We ran r2SCAN on Sn3SrTi (P63/mmc) and found that its electronic density of states N(EF) with SO coupling is 0.50 per eV per atom.

When CoCuNbRh (F-43m) is calculated with r2SCAN, the ratio of absorption cross-section to particle volume for a small sphere suspended in water at wavelengths of 400 to 700 nm is 8.5 μm²/μm³ and the ratio of absorption cross-section to particle volume for a small sphere suspended in water at wavelengths of 700 to 1350 nm is 3.7 μm²/μm³.